DFT results

Task: estimate the DD-PBE0 on HSE06 geometries result for the P–C complex (P(Si)–C(O)) in quartz (SiO₂) (P3₂21) (charge 0, spin 1/2, about C1 symmetry, nucleus: O with 2 Si at 1.61 to 1.63 Å, 2.81 Å from the atom with the most spin).
Answer: isotropic hyperfine interaction with the oxygen-17 nucleus -5.42 MHz, ¹⁷O axial hyperfine parameter b with A∥ = a + 2b -3.94 MHz, ¹⁷O CQ -5.30 MHz and spin density integrated over the atom's Voronoi cell 0.022 electrons

Task: estimate the HSE06 hybrid DFT result for C on O's site in monoclinic HfO2 (P21/c) (charge +1, spin 1/2, on the O site with 3 Hf at a mean 2.08 Å, about C1 symmetry, nucleus: O with 3 Hf at 2.04 to 2.10 Å, 2.76 Å from the atom with the most spin).
Answer: isotropic hyperfine interaction with the oxygen-17 nucleus -11.3 MHz, ¹⁷O axial hyperfine parameter b with A∥ = a + 2b -4.40 MHz, spin density integrated over the atom's Voronoi cell 0.028 electrons, s-projected spin magnetization within the atom's PAW sphere 0.001 electrons and PAW-sphere p spin population of the atom 0.020 electrons

Task: estimate the r²SCAN on HSE06 geometries result for a Cu dopant on an Al site (Cu(Al)) in alpha-Al₂O₃ (charge 0, spin 1, about C3 symmetry, nucleus: O with 3 Al at 1.86 to 1.97 Å and 1 Cu at 2.00 Å, 2.0 Å from the atom with the most spin, mean of 3 alike) (remark: in a test radical the isotropic part was over 25% off the all-electron value).
Answer: isotropic hyperfine interaction with the oxygen-17 nucleus -26.9 MHz and ¹⁷O axial hyperfine parameter b with A∥ = a + 2b -13.7 MHz